DFT results

Calculations on SmAs2O4Br (P4/mmm, No. 123) with HSE06 yield a DOS within ~0.2 eV of EF of 0.236 states/eV per atom, a spin polarization around the Fermi energy of 100 % and a largest atomic spin magnetic moment of 4.957 μ_B.
With r2SCAN+SOC, we obtain for Ti4W3Al (Pmmm, No. 47) a DOS within ~0.2 eV of EF of 1.012 states/eV per atom.
Calculations on Ta2IrCo3 (R-3m, No. 166) with LDA yield a DOS within ~0.2 eV of EF of 1.374 states/eV per atom, a spin polarization around the Fermi energy of -37.36 % and a largest atomic spin magnetic moment of 0.563 μ_B.
Calculations on ordered TaTiGe0.5Si0.5 (P4mm, No. 99) with HSE06 yield a DOS within ~0.2 eV of EF of 0.393 states/eV per atom.